formula; symmetry; case; theory; remark; result
SrFeO₆I; P312; Cl(I) defect, sublattice concentration 1/6; PBEsol+U; not the ground state; "net spin magnetic moment per cell 30 μ_B; highest spin magnetic moment among all atomic sites 4.198 μ_B"
W₄Ni₃; Cm; -; DFT-r2SCAN; -; N(E) within ~0.2 eV of EF 0.860 states/eV per atom
HfTiAl₂; P4/mmm; Al(Ti)⁰ defect, supercell size: 32 atoms; HISS; -; N(E) within ~0.4 eV of EF 0.411 states/eV per atom
Hg₅ZnSeTe₅; P1; Zn(Hg)⁰ defect (site 3 of 5), vs. pure elements, 36 atoms/cell; PET-OMat-S (machine-learned potential); -; formation energy -0.59 eV